Calculated properties

We ran HSE06 with spin–orbit coupling on the In0.625Ga0.375As/AlSb interface, coherently strained to (110)-oriented GaSb and found that its electron barrier from In0.625Ga0.375As into AlSb is 1.50 eV, its hole barrier from In0.625Ga0.375As into AlSb is -0.126 eV, its computed band gap E_g of In0.625Ga0.375As is 0.0594 eV and its computed band gap E_g of AlSb is 1.43 eV.